Within r²SCAN+rVV10, B1 Cd2 Cu1 Se4 (space group I-42m, #121) is found to have a Wulff shape elongation of 1, a flatness of the Wulff polyhedron of 1.04, a relative area of the most exposed facet family in the Wulff construction of 72 %, a mean specific surface energy of the Wulff polyhedron of 0.42 J/m2, a ΔE_f (5 nm particle) of -0.315 eV per atom and a Wulff shape sphericity Ψ of 0.90.
Within r²SCAN+rVV10, Cd3 Y1 (space group Cmcm, #63) is found to have a Wulff shape elongation of 1.04, a flatness of the Wulff polyhedron of 1.05, a relative area of the most exposed facet family in the Wulff construction of 29 %, a mean specific surface energy of the Wulff polyhedron of 1.10 J/m2, a ΔE_f (5 nm particle) of -0.136 eV per atom and a Wulff shape sphericity Ψ of 0.95.
Within r²SCAN, Mg1 Ni4 Zr1 (space group F-43m, #216) is found to have a Wulff shape elongation of 1, a flatness of the Wulff polyhedron of 1, a mean specific surface energy of the Wulff polyhedron of 2.135 J/m2, a ΔE_f (5 nm particle) of -0.170 eV per atom and a Wulff shape sphericity Ψ of 0.98.
β-V2N (space group P-31m, #162) was studied in r²SCAN, where its Wulff shape elongation equals 1.13, its flatness of the Wulff polyhedron equals 1, its relative area of the most exposed facet family in the Wulff construction equals 55 %, its mean specific surface energy of the Wulff polyhedron equals 2.68 J/m2, its ΔE_f (5 nm particle) equals -0.870 eV per atom and its Wulff shape sphericity Ψ equals 0.93.
Fe1 Ti4 Zn1 (space group P4/mmm, #123) was studied in r²SCAN, where its Wulff shape elongation equals 1, its flatness of the Wulff polyhedron equals 1.21, its relative area of the most exposed facet family in the Wulff construction equals 24.3 %, its mean specific surface energy of the Wulff polyhedron equals 2.15 J/m2, its ΔE_f (5 nm particle) equals 0.108 eV per atom and its Wulff shape sphericity Ψ equals 0.96.
Te12 Th7 (space group P-6, #174) was studied in r²SCAN+rVV10 (remark: with most of the surface rearranged), where its Wulff shape elongation equals 1.39, its flatness of the Wulff polyhedron equals 1, its relative area of the most exposed facet family in the Wulff construction equals 58 %, its mean specific surface energy of the Wulff polyhedron equals 0.71 J/m2, its ΔE_f (5 nm particle) equals -1.284 eV per atom and its Wulff shape sphericity Ψ equals 0.93.
K3B5PO11(OH)2 (space group P2/c) was studied in r²SCAN, where its Wulff shape elongation equals 1.79, its flatness of the Wulff polyhedron equals 1.33, its relative area of the most exposed facet family in the Wulff construction equals 40 %, its mean specific surface energy of the Wulff polyhedron equals 0.259 J/m2, its ΔE_f (5 nm particle) equals -2.264 eV per atom and its Wulff shape sphericity Ψ equals 0.80.
Within r²SCAN, Hf1 N6 Zr5 (space group C2/m, #12) is found to have a Wulff shape elongation of 1, a flatness of the Wulff polyhedron of 1, a mean specific surface energy of the Wulff polyhedron of 1.58 J/m2, a ΔE_f (5 nm particle) of -1.755 eV per atom and a Wulff shape sphericity Ψ of 0.81.
Within r²SCAN, O5 Rb1 Ta1 Ti1 (space group Pnma, #62) is found to have a Wulff shape elongation of 1.07, a flatness of the Wulff polyhedron of 2.22, a relative area of the most exposed facet family in the Wulff construction of 53 %, a mean specific surface energy of the Wulff polyhedron of 0.54 J/m2, a ΔE_f (5 nm particle) of -2.984 eV per atom and a Wulff shape sphericity Ψ of 0.79.
N3 Ti4 (space group P63mc, #186) was studied in r²SCAN+rVV10, where its Wulff shape elongation equals 1.11, its flatness of the Wulff polyhedron equals 1, its relative area of the most exposed facet family in the Wulff construction equals 38 %, its mean specific surface energy of the Wulff polyhedron equals 2.476 J/m2, its ΔE_f (5 nm particle) equals -1.585 eV per atom and its Wulff shape sphericity Ψ equals 0.93.
Within r²SCAN+rVV10, Zr3O (space group R32) is found to have a Wulff shape elongation of 1.05, a flatness of the Wulff polyhedron of 1, a mean specific surface energy of the Wulff polyhedron of 2.10 J/m2, a ΔE_f (5 nm particle) of -1.262 eV per atom and a Wulff shape sphericity Ψ of 0.96.
Within r²SCAN+rVV10, As1 Ho3 S2 (space group Immm, #71) is found to have a Wulff shape elongation of 1.01, a flatness of the Wulff polyhedron of 1.006, a mean specific surface energy of the Wulff polyhedron of 0.92 J/m2, a ΔE_f (5 nm particle) of -1.994 eV per atom and a Wulff shape sphericity Ψ of 0.81.
Within r²SCAN, LaNb8O14 (space group Pbam) is found to have a Wulff shape elongation of 1.01, a flatness of the Wulff polyhedron of 1.073, a relative area of the most exposed facet family in the Wulff construction of 34 %, a mean specific surface energy of the Wulff polyhedron of 1.51 J/m2, a ΔE_f (5 nm particle) of -2.634 eV per atom and a Wulff shape sphericity Ψ of 0.94.
Within r²SCAN+U+rVV10, Mn2 O4 Si1 (space group Pnma, #62) is found to have a Wulff shape elongation of 1.04, a flatness of the Wulff polyhedron of 1.22, a relative area of the most exposed facet family in the Wulff construction of 20 %, a mean specific surface energy of the Wulff polyhedron of 1.24 J/m2, a ΔE_f (5 nm particle) of -2.403 eV per atom and a Wulff shape sphericity Ψ of 0.94.
Within r²SCAN+rVV10, Sm2In3Sn3 (space group Pmmm) is found to have a Wulff shape elongation of 1.01, a flatness of the Wulff polyhedron of 1.01, a mean specific surface energy of the Wulff polyhedron of 0.77 J/m2, a ΔE_f (5 nm particle) of -0.417 eV per atom and a Wulff shape sphericity Ψ of 0.91.
Within r²SCAN, monoclinic ZnWO4 is found to have a Wulff shape elongation of 1.07, a flatness of the Wulff polyhedron of 1.721, a relative area of the most exposed facet family in the Wulff construction of 28 %, a mean specific surface energy of the Wulff polyhedron of 0.69 J/m2, a ΔE_f (5 nm particle) of -2.077 eV per atom and a Wulff shape sphericity Ψ of 0.89.